First-principles data

a (100)-oriented ordered ZnTe$_{0.25}$S$_{0.75}$ surface in P-43m was studied in DFT (r2SCAN), where its surface energy equals 0.57 J/m2.
The (11-26) surface of Fe7Pt6 in R-3m was studied in DFT (r2SCAN), where its surface energy equals 1.99 J/m2.
a (011)-oriented Ag$_2$SbSe$_3$ surface in Pnma was studied in r2SCAN+rVV10, where its surface energy equals 0.49 J/m2.
a (12-30)-oriented Ta$_3$S$_4$ surface in P6$_3$/m was studied in r2SCAN+rVV10, where its surface energy equals 1.16 J/m2.